* Pt₃PdSi₄ (Pm, No. 6), neutral Pt vacancy (V_Pt) (site 1 of 3), relative to the pure elements, supercell of 32 atoms: DFT (PBE) (remark: doubtful: it includes the strain energy of another functional's geometry) E_form 1.51 eV
* A15 Mo₃Ga, neutral Ga vacancy (V_Ga), 32-atom supercell, Mo-rich conditions: DFT (PBE) E_form 2.73 eV
* ordered Sc₀.₇₅In₀.₂₅N (I4/mmm, No. 139), neutral Sc vacancy (V_Sc) (site 2 of 2), relative to the pure elements, supercell of 32 atoms: MACE-MPA-0 (machine-learned potential) E_form 7.93 eV
* LaYTa₂O₈ (C2, No. 5), neutral Cu interstitial defect (Cuᵢ), relative to the pure elements, supercell of 24 atoms: DFT (PBEsol) E_form 4.11 eV